When As vacancy in SrCa8As6 [R-3] (in the growth that favours it most) is calculated with r2SCAN+rVV10 with HSE06 band edges (remark: further charges may be stable), the energy of defect formation with the Fermi level at the gap centre is 0.95 eV.